Calculated properties

According to DFT (r2SCAN), tetragonal Ta$_2$W (space group I4/mmm, #139) has a volume per atom of 17.2 Å^3/atom.

According to hybrid DFT (HSE06), Ni2FeAsO6 (space group R3) has a calculated direct gap E$_g$^dir of 3.09 eV.